First-principles data

Calculations on the reaction CBr4(g) → CBr3* + Br* (dissociative adsorption; CBr3 goes to the Ga atom and Br to the N atom) at two bonded surface atoms (bare Ga and bare N) on clean GaN (10-10) (A = 1.32 nm² per surface cell) with RPBE//r²SCAN+rVV10 (remark: not checked against measurements) yield a ΔE_ads before reaction (negative if bound) of -0.04 eV and an E_rxn (product vs. separated reactants) of -0.15 eV.